Simulation summary

According to HSE06, a Mg_Si center in Si-I (charge 0, spin 1, about C3v symmetry, nucleus: Si with 3 Si at 2.32 to 2.33 Å and 1 Mg at 2.61 Å, with the most spin, mean of 3 alike) (remark: the isotropic part lacks core polarization) has a principal ²⁹Si hyperfine value (smallest in size) of -17.0 MHz, a principal ²⁹Si hyperfine value (middle in size) of -17.7 MHz and a principal ²⁹Si hyperfine value (largest in size) of -75.1 MHz.